Computed values

According to r2SCAN, IrNiRa₂O₆ (Fm-3m) has a formation energy of -1.81 eV per atom.
According to PBE, Pt₂PdCs₆ (Immm) has a V/N of 48.1 Å3/atom.